DFT results

orthorhombic Be1 O2 Rb2 (space group Ibam) by BEEF-vdW => calculated VBM–CBM gap 1.9 eV